DFT results

At the r²SCAN ΔSCF level, a Zn atom (neighbours O at 1.92, 1.95 and 1.97 Å; H at 1.71 Å; nearest metal In at 2.90 Å; 1.71 Å from the defect) at interstitial H (charge -1; as H on metal; nearest metals Zn at 1.7 Å, In at 1.9 Å, Ga at 2.9 Å, In at 3.1 Å and Ga at 3.5 Å) in amorphous InGaZnO4 (cooled at 270 K/ps) (remark: not checked against measurements; a learned potential made the glass; usually not the lowest form at this charge; includes a lasting rearrangement of the glass; without the cell's charged background, about 0.2 eV higher per unit of positive charge) shows an EB(Zn 2p) − ⟨EB(Zn 2p, defect-free film)⟩ of -0.34 eV.